HfIrZn (space group Pnma) by r²SCAN -> magnetization M 0.00 Bohr magnetons per atom